Crystal & Symmetry & observed & Functional & Result \\
\hline
plutonium trifluoride (PuF$_{3}$) & #194 & PuF3 (hexagonal, P-3c1): formation enthalpy -375 kcal/mol, or -4.07 eV/atom & r²SCAN+U & formation energy -4.2 eV/atom \\
Sr$_{2}$PdPt$_{4}$In$_{3}$ & #115 & - & r²SCAN & volume 22 Å³/atom \\
Zr$_{6}$Ni$_{20}$P$_{13}$ & #174 & - & r²SCAN & absorption of a small sphere in water (400 to 700 nm) 15 μm²/μm³; absorption of a small sphere in water (700 to 1350 nm) 5.5 μm²/μm³ \\
KHBr$_{3}$ & #14 & - & r²SCAN+rVV10 & nearest neighbours (H–Br) 1.55 Å; nearest neighbours (Br–Br) 2.87 Å; nearest neighbours (K–Br) 3.24 Å \\
Y$_{3}$PdIn$_{3}$Si$_{2}$ & #189 & - & r²SCAN & interband ε2 (3 eV) 17; interband ε2 (5 eV) 7.1 \\
Mg$_{2}$PtIn & #194 & - & r²SCAN & mean Bader charge (Mg) 1.53 e; mean Bader charge (Pt) -3.04 e; mean Bader charge (In) -0.01 e \\
Mn4O7F & P1 & - & r²SCAN+U & mean Bader charge (Mn) 2.01 e; mean Bader charge (O) -1.04 e; mean Bader charge (F) -0.73 e \\
La2CdSi2 & P4/mbm & - & r²SCAN & interband ε2 (0.5 eV) 18; interband ε2 (0.75 eV) 18; interband ε2 (1 eV) 19; interband ε2 (1.25 eV) 20; interband ε2 (1.5 eV) 23; interband ε2 (2 eV) 21 \\
C$_{14}$H$_{28}$N$_{2}$O$_{6}$ & #2 & - & r²SCAN+rVV10 & mean Bader charge (C) 0.47 e; mean Bader charge (H) 0.11 e; mean Bader charge (O) -1.23 e; mean Bader charge (N) -1.17 e \\
BaAg5Sn7 & Imm2 & - & r²SCAN & field gradient Vzz (Ba) 0.65 ×10²¹ V/m²; field gradient's asymmetry (Ba) 0.82; quadrupole coupling size (Ba) 3.72 MHz; highest NQR line (Ba) 2.06 MHz \\
YMgRhAu & #216 & - & r²SCAN & permittivity at 633 nm (ε1) -6.1; permittivity at 633 nm (ε2) 8.1 \\
Zr3PdO & Cmcm & - & r²SCAN & electrons per atom (filled shells, Zr 4d) 2.9; band centre from the Fermi level (filled shells, Zr 4d) -2.18 eV; electrons per atom (filled shells, Pd 4d) 9.1; band centre from the Fermi level (filled shells, Pd 4d) -4.07 eV; electrons per atom (filled shells, O 2p) 4.8; band centre from the Fermi level (filled shells, O 2p) -7.21 eV \\